DFT results

With DFT (PBEsol), we obtain for a two-dimensional crystal of Ni1 O8 Pt3 (R3̄m, rhombohedral) (1L) an electron affinity of 6.39 eV.
With DFT-LDA, we obtain for a (0001) slab of Ge₃N₄ (trigermanium tetranitride) (approx. thickness 8 Å, P instead of the outermost N) an electron affinity of 4.98 eV.
With r2SCAN meta-GGA, we obtain for a (001)-oriented surface of Cs1 I4 (P2₁/c, monoclinic) (film thickness 10.2 Å) an electron affinity of 3.66 eV.
Calculations on a two-dimensional crystal of I7 Nb3 Te1 (P3m1, trigonal) (2L) with HSE06+D3(BJ) (remark: doubtful) yield an electron affinity of 3.83 eV.
With DFT (PBEsol), we obtain for a (001)-oriented surface of F8 Zn2 Zr1 (C2/m, monoclinic) (film thickness 8.5 Å) an electron affinity of 3.44 eV.
Calculations on a (101)-oriented surface of Br1 Sb1 Sr2 (I4₁/amd, tetragonal) (film thickness 11.6 Å) with HSE12 yield an electron affinity of 1.46 eV.
With HSE06 hybrid DFT, we obtain for the (110) surface of SnSiGe2 (Imm2) (7.8 Å film, hydrogen-capped) an electron affinity of 3.00 eV.
With r2SCAN meta-GGA, we obtain for a (001)-oriented surface of Fr1 Ga1 S2 (C2/c, monoclinic) (film thickness 10.9 Å) an electron affinity of 2.39 eV.
Calculations on a (001)-oriented surface of Ge2 Mg1 O6 Sn1 (C2/c, monoclinic) (film thickness 5.4 Å) with DFT-LDA yield an electron affinity of 3.26 eV.
With r2SCAN+D3(BJ)-ATM, we obtain for a (100)-oriented surface of Br5 Cl1 Cs2 Ir1 (I4mm, tetragonal) (film thickness 14.7 Å) an electron affinity of 6.04 eV.
With rVV10, we obtain for a two-dimensional crystal of SnS (stannous sulfide) (Cmc2₁, orthorhombic) (3L) an electron affinity of 3.57 eV. When SnS (Pnma) is measured, the electron affinity is 3.65 eV (single crystal, 300 K, XPS and IPES).
With rev-vdW-DF2, we obtain for a two-dimensional crystal of Bi1 Sb1 Se1 Te2 (Cm, monoclinic) (1L) (remark: doubtful) an electron affinity of 4.95 eV.
With HSE06+D3(BJ), we obtain for a two-dimensional crystal of ordered InTe₀.₅Se₀.₅ (P3̄m1, trigonal) (2L) an electron affinity of 4.37 eV.
With DFT-LDA, we obtain for a two-dimensional crystal of ordered WSe₀.₅Te₁.₅ (P2₁/m, monoclinic) (1L) (remark: doubtful) an electron affinity of 4.05 eV.
Calculations on a (100)-oriented surface of F2 H3 K5 (C2/m, monoclinic) (film thickness 11.1 Å) with DFT (PBEsol) yield an electron affinity of 0.93 eV.
With r2SCAN meta-GGA, we obtain for the (110) surface of FeF2 (C2/m) (9.2 Å film) (remark: not the ground state) an electron affinity of 3.93 eV.
Calculations on a (112̄0)-oriented surface of Al2 Ga3 P3 Sb2 (R3m, rhombohedral) (film thickness 8.1 Å) with DFT-LDA yield an electron affinity of 4.25 eV.
Calculations on a (110)-oriented surface of Br1 Cl1 Pb1 (Pnma, orthorhombic) (film thickness 7.8 Å) with rev-vdW-DF2 yield an electron affinity of 3.58 eV.
With rVV10, we obtain for a sheet of SrTl2O2 (R-3m) (1 layer) an electron affinity of 3.01 eV.
Calculations on a two-dimensional crystal of PdSeO₃ (palladium(II) selenite) (C2/m, monoclinic) (2L) with optB88-vdW yield an electron affinity of 4.67 eV.
Calculations on a (101̄0)-oriented surface of In₂S₃ (indium sulphide) (R3̄c, rhombohedral) (film thickness 3.8 Å) with PBEsol+D3(BJ) yield an electron affinity of 4.15 eV.
Calculations on a (112̄0)-oriented surface of C1 Hf2 N4 (P3̄m1, trigonal) (film thickness 5.3 Å) with HSE06 hybrid DFT yield an electron affinity of 2.89 eV.
Calculations on a (010)-oriented surface of Al1 Ga3 N6 Sc2 (Cmmm, orthorhombic) (film thickness 12.8 Å) with sX-LDA yield an electron affinity of 3.16 eV.
Calculations on a (110)-oriented surface of chalcopyrite CdSnSb₂ (film thickness 9.2 Å) with SCAN+rVV10 yield an electron affinity of 4.50 eV.